{"compound": "OsGe2", "space_group": "C2/m", "system": "(110) surface", "method": "r²SCAN+rVV10", "WF [eV]": 4.84}
{"compound": "Sb9Te", "space_group": "R-3m", "system": "(0001) surface", "method": "r²SCAN+D4", "WF [eV]": 5.32}
{"compound": "Pt2CoGa", "space_group": "I4/mmm", "system": "(112) surface", "method": "r²SCAN", "WF [eV]": 4.90}
{"compound": "ScZrN2", "space_group": "P4/nmm", "system": "(110) surface", "method": "r²SCAN", "WF [eV]": 2.08}
{"compound": "NiCu2Ge(100) surface", "space_group": "Pmmn, orthorhombic", "system": "nonmagnetic calculation", "method": "r²SCAN", "WF [eV]": 4.76}
{"compound": "Bi3Ti3O11", "space_group": "Pn-3", "system": "(111) surface", "method": "r²SCAN", "WF [eV]": 5.88}
{"compound": "Th2Ni2Bi", "space_group": "P4/mbm", "system": "(211) surface, no spin", "method": "r²SCAN", "WF [eV]": 3.33}
{"compound": "Mg2Cu3Be", "space_group": "P63/mmc", "system": "(10-10) surface", "method": "PBEsol", "WF [eV]": 3.96}
{"compound": "Nb4Ti2Ba4O13(001) surface", "space_group": "I4/mmm, tetragonal", "method": "r²SCAN", "WF [eV]": 1.03}
{"compound": "AsTe(110) surface", "space_group": "Fm-3m, cubic", "method": "r²SCAN+rVV10", "WF [eV]": 4.44}
{"compound": "NiLu2Si6(40-1) surface", "space_group": "C2/m, monoclinic", "system": "nonmagnetic calculation", "method": "r²SCAN", "WF [eV]": 4.33}
{"compound": "Li9B10C10(0001) surface", "space_group": "R-3m, rhombohedral", "method": "r²SCAN+D4", "WF [eV]": 6.20}
{"compound": "Sc2LaO4(001) surface", "space_group": "Cmcm, orthorhombic", "method": "r²SCAN", "WF [eV]": 3.14}
{"compound": "AlTiHf2(112) surface", "space_group": "I4/mmm, tetragonal", "method": "r²SCAN", "WF [eV]": 4.27}
{"compound": "GaSc2Te(10-13) surface", "space_group": "P6_3/mmc, hexagonal", "method": "r²SCAN", "WF [eV]": 3.75}
{"compound": "ThSc8La7O24(01-2) surface", "space_group": "P-1, triclinic", "method": "r²SCAN", "WF [eV]": 2.29}
{"compound": "Au4Pt3IrZr4(010) surface", "space_group": "Amm2, orthorhombic", "method": "LDA", "WF [eV]": 4.73}
{"compound": "MoB2(11-21) surface", "space_group": "P6_3/mmc, hexagonal", "method": "r²SCAN", "WF [eV]": 3.92}
{"compound": "ZnPd8Mn2MgBa8(001) surface", "space_group": "P2/m, monoclinic", "method": "r²SCAN+rVV10", "WF [eV]": 2.56}
{"compound": "SnPt4Si3(10-1) surface", "space_group": "P2_1, monoclinic", "method": "r²SCAN", "WF [eV]": 4.56}
{"compound": "Rh3W(0001) surface", "space_group": "P6_3/mmc, hexagonal", "method": "r²SCAN", "WF [eV]": 5.28}
{"compound": "Mo3Ni20B6", "space_group": "Fm-3m", "system": "(111) surface, no spin", "method": "PBEsol", "WF [eV]": 5.09}
{"compound": "Ta15C13(133) surface", "space_group": "C2/m, monoclinic", "method": "r²SCAN", "WF [eV]": 3.58}
{"compound": "Zn2Au4Sr(312) surface", "space_group": "I4/mmm, tetragonal", "method": "r²SCAN", "WF [eV]": 3.92}